1. IrAsSe [Pca2<sub>1</sub>, orthorhombic], at 600 K: r2SCAN lattice component of thermal conductivity (κ<sub>l</sub>) 11 W/(m·K), phonon thermal conductivity of the isotopically pure crystal 11 W/(m·K), lattice thermal conductivity at a grain size of 100 nm 6.8 W/(m·K), lattice thermal diffusivity 4.9 mm²/s, constant-volume volumetric heat capacity ρc_v 2.28 MJ/(m³ K), heat-capacity-weighted anharmonic phonon linewidth as a percentage of frequency 0.47